Compound	System	Theory	Remark	Result
α-cristobalite SiO2(101) with 4.9 single silanols per nm²	reaction O-Zr(C5H5)(NMe2)2* + H → O-Zr(C5H5)(NMe2)* + HNMe2 (ligand's removal by a hydrogen atom; following O-H* + ZrCp(NMe2)3 → O-Zr(C5H5)(NMe2)2* + HNMe2; the grafted Zr is bonded to one O of the surface), 1.63 nm² cell	RPBE//r²SCAN+rVV10	not checked against measurements	ΔE_TS with reactants at infinite separation as reference -0.25 eV
non-crystalline Si3N4 with 4.3 surface NH2 and 4.3 surface NH per square nanometer	reaction N-H* + Ru(EtCp)(dmpd) → N-Ru(EtCp)* + Hdmpd (Ru(EtCp)(dmpd) = (2,4-dimethylpentadienyl)(ethylcyclopentadienyl)ruthenium) at a full inhibitor layer of acetylacetone (enol) (bound by Hacac + NH2* → C5H7O2* + NH3; 3.4 per nm²), less one molecule per cell,, 1.16 nm² surface unit cell	rev-vdW-DF2//r²SCAN+rVV10	not checked against measurements; a higher saddle may lie on the way; from a constrained structure, not a true saddle; its edge-sharing tetrahedra may be unusually reactive; one patch of a glass that a learned potential made; the constraint may raise the top; the slab has a lower form	ΔE‡ relative to the separated reactants 2.17 eV; transition-state destabilization by the inhibitor (positive if raised), inhibited minus uninhibited surface at their respective best sites 1.76 eV
clean Ru(0001)	reaction Hf(NMe2)4 → C8H23HfN4* + H* (by C-H scission; Hf(NMe2)4 = tetrakis(dimethylamido)hafnium) at a full inhibitor layer of methoxytrimethylsilane (bound by SiMe3(OMe) → SiC4H11O* + ½ H2; 2.5 per nm²), less one molecule per cell,, 1.57 nm² surface unit cell	r²SCAN+rVV10	not checked against measurements; a higher saddle may lie on the way; an unconfirmed saddle; the inhibitors move aside, over an unknown barrier	ΔE‡ relative to the separated reactants -1.37 eV; E_TS − E_IS, with the adsorbed state as initial state (IS) 0.30 eV; transition-state destabilization by the inhibitor (positive if raised), inhibited minus uninhibited surface at their respective best sites 2.21 eV
clean W(110)	reaction Mo(CO)6 → Mo(CO)5* + CO* at a full inhibitor layer of bis(dimethylamino)dimethylsilane (bound by SiMe2(NMe2)2 → SiC4H12N* + C2H6N*; 1.3 per nm²), 1.48 nm² surface unit cell	rev-vdW-DF2//r²SCAN+rVV10	not checked against measurements; other bonds change too; the inhibitors move aside, over an unknown barrier; the top may be a constrained point on the way into the layer	ΔE‡ relative to the separated reactants 0.12 eV; transition-state destabilization by the inhibitor (positive if raised), inhibited minus uninhibited surface at their respective best sites 4.97 eV